Calculated properties

Formula & Space group & System & observed & Theory & Remark & Result \\
\hline
tetragonal Ag$_{2}$SnTe$_{4}$Zn & I$\bar{4}$ & wavelength: 900, thickness: 500, diameter: 5, bias: 0, gap: HSE06, bands: semilocal & - & a photodiode's simulation (drift-diffusion, with HSE06's gap and AMSET on r2SCAN's bands) & - & photodiode cut-off frequency 58.62 GHz; quantum efficiency at a wavelength of 900 nm 94 %; product of 3 dB bandwidth and QE 55.33 GHz; saturation photocurrent density 5411.2 A/cm² \\
monoclinic CoSi$_{2}$Y$_{2}$ & C2/m & wavelength: 1064, thickness: 10 & - & PBEsol, for the best-conducting or the mean polarisation & above a zero of ε1 at 1.18 eV that is too damped to count & lowest plasmon energy (best-conducting or mean polarization) 15.54 eV \\
trigonal Ag$_{2}$AlGaO$_{4}$ & P$\bar{3}$m1 & - & - & r²SCAN & - & magnetic moment per atom 0.00 μB/atom \\
rhombohedral Cu$_{3}$STaTe$_{3}$ & R3m & (21$\bar{3}$1) surface & - & r2SCAN+rVV10 & - & specific surface energy 0.73 J/m2 \\
rhombohedral Al$_{7}$Ca$_{3}$Cu$_{2}$ & R$\bar{3}$m & - & - & r2SCAN, for the best-conducting or the mean polarisation & - & lowest plasmon energy (best-conducting or mean polarization) 13.59 eV \\
RbMg4As2P & P4/mmm & (001) surface & - & r2SCAN+rVV10 & - & E$_{vac}$ − E$_{VBM}$ 2.76 eV \\
rhombohedral CoOs$_{3}$Tb$_{2}$ & R$\bar{3}$m & - & - & r²SCAN & - & calculated density 15.12 g/cm^3; formation energy with respect to competing phases 11 meV atom⁻¹; density of states at the Fermi level 0.69 per eV per atom \\
orthorhombic ZnSnN2 & Pna21 & - & - & r²SCAN & - & phonon thermal conductivity κ$_{ph}$ in the direction where it is highest, from the Boltzmann equation with r2SCAN at 300 K 45.56 W/(m K) \\
triclinic AsIn$_{3}$Se$_{6}$ & P$\bar{1}$ & - & - & HSE06 & - & electron complexity factor (HSE06) 1.8; minimum eigenvalue of the electron effective mass tensor at the HSE06 level 0.26 m_0; HSE06 electron effective mass along the heaviest direction 0.39 m_0; minimum vertical separation between the two lowest conduction bands near the CBM (HSE06) 0.03 eV; assured HSE06 conduction-band complexity factor 1.8; assured DOS mass m$_{d}$* for electrons from HSE06 0.47 m_0 \\
monoclinic Mn$_{2}$O$_{9}$P$_{2}$Ra & C2 & - & - & r2SCAN+U & - & mean free path at which the normalized cumulative κ$_{ph}$ reaches 0.5 at 300 K in r²SCAN+U BTE calculations 14.6 nm; relative weight of four-phonon processes in the scattering of heat-conducting phonons at 300 K (r2SCAN+U Boltzmann transport) 9.7 % \\
trigonal Bi$_{4}$GeTe$_{7}$ & P$\bar{3}$m1 & - & formation enthalpy -231.7 kJ/mol (298 K, EMF) & r2SCAN+D4 & - & ΔH$_{f}$ -0.23 eV/atom \\
rhombohedral CN$_{3}$Ti$_{4}$ & R$\bar{3}$m & - & - & r2SCAN with the coupling to phonons & - & r2SCAN Sommerfeld coefficient 10.51 mJ/(mol K²) \\
rhombohedral MoO$_{6}$V$_{3}$ & R3 & temperature: 300 & - & Boltzmann equation in PET-OMat, on a structure that the potential relaxed and DFT didn't & without scattering by spins & direction-averaged lattice thermal conductivity at 300 K from the phonon BTE with a machine-learning interatomic potential 12.81 W/(m K); largest eigenvalue of the κ$_{l}$ tensor at 300 K (MLIP + BTE) 12.82 W/(m K); lowest principal lattice thermal conductivity (LTC) at 300 K from a phonon BTE calculation with a machine learning potential (MLP) 12.79 W/(m K); κ$_{L}$ anisotropy (max/min) at 300 K from the phonon BTE with an ML potential 1.00; mean phonon thermal conductivity κ$_{ph}$ at 300 K for isotopically pure material (Boltzmann transport, machine-learned force field) 12.99 W/(m K); lattice thermal conductivity κ$_{a}$ at 300 K (Boltzmann transport, ML potential) 12.82 W/(m K) \\
hexagonal Sb$_{5}$Sm$_{3}$Ti & P6$_{3}$/mcm & - & - & PBEsol & - & modulus of rigidity 40 GPa; modulus of elasticity 102 GPa \\
orthorhombic AlNOZn & Pca2$_{1}$ & - & - & HSE06 with spin-orbit coupling where it matters, at 300 K & - & m*$_{DOS}$,h (HSE06) 2.20 m_0 \\
LaSeS & P21/c & (112) surface & - & r2SCAN+rVV10 & - & work function φ 3.96 eV \\
tetragonal BeCu$_{2}$SiTe$_{4}$ & I$\bar{4}$ & - & - & an independent-particle absorption spectrum (r2SCAN, shifted to HSE06's gap) & - & calculated absorption onset relative to the band gap 0.46 eV; Δn(589 nm) 0.021; n at 589 nm 3.92 \\
Ga4Se3S & P63mc & temperature: 900, carriers: electrons, doping: 19 & - & r²SCAN & - & second-best-axis μ$_{n}$ at 900 K computed with AMSET 27 cm²/(V s); fraction of electron scattering due to polar phonons in the pure crystal at 900 K 85 %; 1/τ$_{POP}$ (electrons, pure crystal, 900 K) 131.4 per ps; μ$_{n}$ from AMSET at 900 K and 10¹⁹ electrons/cm³ 18 cm²/(V s); electrical conductivity at an electron concentration of 10¹⁹ cm⁻³ and 900 K (AMSET) 29 S/cm; (S²σ)_max along the best-performing axis (n-type, T = 900 K, AMSET) 43.2 μW/(cm K²) \\
MgHgZn2S4 & I-42m & (110) surface & - & r2SCAN+rVV10 & - & specific surface energy 0.62 J/m2 \\
tetragonal CuInTi$_{2}$ & P4/mmm & - & - & r²SCAN & - & ΔH$_{f}$ -0.17 eV/atom \\
wurtzite ClLi & - & temperature: 300, grain: 20, mass of: Li, mass: 35.5 & - & Boltzmann equation in r2SCAN+rVV10, with Li's mass set to 35.5 & - & mean fractional linewidth ⟨Γ/ω⟩ at T = 300 K from the phonon BTE (r2SCAN, one element assigned a different mass) 2.65 % \\
tetragonal B$_{4}$CeOs$_{4}$ & P4$_{2}$/n & - & - & r²SCAN & - & bulk modulus K 272 GPa \\
monoclinic Bi$_{3}$Pt$_{2}$Sb & P2$_{1}$ & - & - & r2SCAN+rVV10 & - & calculated density 12.74 g/cm^3; cohesion energy 4.11 eV/atom; density of states at the Fermi level 0.233 per eV per atom \\
tetragonal MnPPt$_{5}$ & P4/mmm & - & - & r²SCAN & - & bulk modulus K 227 GPa \\